Crystal	Symmetry	Case	Theory	Remark	Result
CoBaF₅ (110)	P2₁2₁2₁	half a layer of F termination above F, F, 2 F and BaCoF₂	r²SCAN+U	-	offset of occupied surface levels above the VB edge 0.39 eV; E_CBM − ESS (lowest unoccupied surface state) 0.17 eV; isotropic surface stress f (tensile positive) 0.3 N/m
RbF·H₂O (100)	Pnma	O termination above 2 H	DFT (r2SCAN)	-	offset of occupied surface levels above the VB edge 0.72 eV; isotropic surface stress f (tensile positive) -0.1 N/m
CsGdS2	R-3m	(10-11) surface, ending in half a plane of Cs over S	r²SCAN+rVV10	-	offset of occupied surface levels above the VB edge 0.17 eV; isotropic surface stress f (tensile positive) 0.4 N/m
VTi₂O₆ (101)	P4₂/mnm	half a layer of V termination above O	r²SCAN+U	-	offset of occupied surface levels above the VB edge 0.54 eV; isotropic surface stress f (tensile positive) -1.0 N/m
TiAl₂O₅ (100)	Cmc2₁	TiAl2O5 termination above TiAl2O5	DFT (r2SCAN)	-	offset of occupied surface levels above the VB edge 0.42 eV; isotropic surface stress f (tensile positive) 2.7 N/m
C10H13O11Pr	P-1	(100) surface, ending in H (out of CH2O2) over H (out of 3 H), 2 O, half a plane of O, 2 H (out of 3 H), H, CHO2 (out of CH2O2) and O	r²SCAN+rVV10	4f levels left out	offset of occupied surface levels above the VB edge 0.15 eV; isotropic surface stress f (tensile positive) 0.2 N/m
RbZn2(HPO4)(PO4)	P-1	(010) surface, ending in O over ZnO	DFT (r2SCAN)	-	offset of occupied surface levels above the VB edge 0.42 eV; E_CBM − ESS (lowest unoccupied surface state) 0.15 eV; isotropic surface stress f (tensile positive) 0.3 N/m
Na₃AlH₂P₂O₉ (100)	C2/m	half a layer of Na termination above 2 O	DFT (r2SCAN)	-	offset of occupied surface levels above the VB edge 0.22 eV; E_CBM − ESS (lowest unoccupied surface state) 0.33 eV; isotropic surface stress f (tensile positive) 0.8 N/m
Cr₃Sr₂O₈ (010)	P1̄	O termination above O and Sr	r²SCAN+U	-	offset of occupied surface levels above the VB edge 0.27 eV; isotropic surface stress f (tensile positive) 1.0 N/m
NaMgSO₄F (110)	C2/c	O termination above NaSO	DFT (r2SCAN)	-	offset of occupied surface levels above the VB edge 1.05 eV; E_CBM − ESS (lowest unoccupied surface state) 0.14 eV; isotropic surface stress f (tensile positive) 0.9 N/m
AgFeS₂O₈ (110)	C2/m	O termination above S and O	r²SCAN+U	-	offset of occupied surface levels above the VB edge 0.41 eV; isotropic surface stress f (tensile positive) 0.3 N/m
IrMgF₆ (011̄2)	R3̄	half a layer of F termination above 2 F and MgIr	DFT (r2SCAN)	-	offset of occupied surface levels above the VB edge 0.12 eV; isotropic surface stress f (tensile positive) 0.2 N/m